Computed values

Task: estimate the result of a mean-field microkinetic model on rev-vdW-DF2 (worse than guessing on published processes) for thermal ALD of NiAl on Al-terminated NiAl(100) from Ni(CO)4, then AlCl3, then H2 (doses: 10 Pa for 2 s then 100 Pa for 10 s then 100 Pa for 10 s, with 5 s purges) (remark: this model missed its lab check; growth from the precursor alone may be false; the model has no sink for the precursor's carbon, so any that stays limits growth; saturation is unsure, as dense layers rebuild the surface; unlimited, CVD-like growth from an endless supply of gas, off the film's composition, with solid C favoured; not yet steady).
Answer: net Al GPC at 200 °C 0.20 atoms/nm², net Ni GPC at 200 °C 36 atoms/nm², net Al GPC at 300 °C 0.74 atoms/nm² and net Ni GPC at 300 °C 510 atoms/nm²

Q: What does a mean-field microkinetic model on rev-vdW-DF2 (worse than guessing on published processes) give for thermal ALD of Ni2Al3 on Al-terminated Ni2Al3(10-11) from NiCp2, then AlI3, then H2 (doses: 10 Pa for 2 s then 100 Pa for 10 s then 100 Pa for 10 s, with 5 s purges) (remark: this model missed its lab check; the model has no sink for the precursor's carbon, so any that stays limits growth; no growth of Ni2Al3, with solid C favoured; that may be false, as this functional puts deposition too far uphill; not yet steady)?
A: The net Al GPC at 300 °C is 0.0073 atoms/nm² and the net Ni GPC at 300 °C is 0.0075 atoms/nm².

Q: What does a mean-field microkinetic model on RPBE//rev-vdW-DF2 (worse than guessing on published processes) give for thermal ALD of CuAl on Al/Cu-terminated η2-CuAl(001) (axes b < c < a) from Cu(P(CH3)3)(acac), then Al(C2H5)3 (doses: 10 Pa for 2 s then 100 Pa for 10 s, with 5 s purges, acac: acetylacetonate) (remark: this model missed its lab check; growth from the precursor alone may be false; the model has no sink for the precursor's carbon, so any that stays limits growth; saturation is unsure, as dense layers rebuild the surface; no growth of CuAl, with solid Al2O3 favoured; that may be false, as this functional puts deposition too far uphill; the co-reactant alone keeps depositing its own metal)?
A: The net Al GPC at 300 °C is 0.00 atoms/nm² and the net Cu GPC at 300 °C is 0.00 atoms/nm².

Task: estimate the result of a mean-field microkinetic model on rev-vdW-DF2 (worse than guessing on published processes) for thermal ALD of RuAl on Al/Ru-terminated RuAl(110) from Ru(acac)2(CO)2, then Al(CH3CH(CH2)CH3)3 (doses: 10 Pa for 2 s then 100 Pa for 10 s, with 5 s purges, acac: acetylacetonate) (remark: this model missed its lab check; the model has no sink for the precursor's carbon, so any that stays limits growth; no growth of RuAl, with solid Al2O3 favoured; that may be false, as this functional puts deposition too far uphill; not yet steady).
Answer: net Al GPC at 200 °C 0.045 atoms/nm² and net Ru GPC at 200 °C 0.00 atoms/nm²

Q: What does a mean-field microkinetic model on r²SCAN+rVV10//rev-vdW-DF2 (worse than guessing on published processes) give for thermal ALD of CuAl2 on Al/Cu-terminated θ-CuAl2(101) from Cu(acac)2, then Al(CH3)3 (doses: 10 Pa for 2 s then 100 Pa for 10 s, with 5 s purges, acac: acetylacetonate) (remark: this model missed its lab check; growth from the precursor alone may be false; the precursor already loosens a ligand as it lands; the model has no sink for the precursor's carbon, so any that stays limits growth; saturation is unsure, as dense layers rebuild the surface; the cycles deposit an excess of the co-reactant's metal, with solid C favoured; the co-reactant alone keeps depositing its own metal)?
A: The net Al GPC at 400 °C is 65 atoms/nm² and the net Cu GPC at 400 °C is 0.00 atoms/nm².